Task: estimate the PET-OMat-S (machine-learned potential) result for CrFe2Pd2 [I4/mmm, no. 139] (at 1.5 GPa).
Answer: frequency of the lowest Γ-point optical mode (negative values denote imaginary frequencies) 90.76 cm^-1

Q: What does MACE-MPA-0 (machine-learned potential) give for Ba5OSe4 [Immm]?
A: The formation enthalpy is -2.06 eV/atom.